With a mean-field microkinetic model on optB88-vdW//rev-vdW-DF2 (worse than guessing on published processes), we obtain for thermal ALD of ScSi on Sc/Si-terminated ScSi(010) (axes c < a < b) from Sc(acac)3, then Si3H8 (doses: 10 Pa for 2 s then 100 Pa for 10 s, with 5 s purges, acac: acetylacetonate) (remark: this model missed its lab check; the model has no silicide that is richer in Si; the precursor already loosens a ligand as it lands; the model has no sink for the precursor's carbon, so any that stays limits growth; no growth of ScSi, with solid SiC favoured; that may be false, as this functional puts deposition too far uphill) a net Sc deposition per ALD cycle at 100 °C of 0.00 atoms/nm², a net Sc deposition per ALD cycle at 200 °C of 0.00 atoms/nm² and a net Sc deposition per ALD cycle at 400 °C of 0.00 atoms/nm².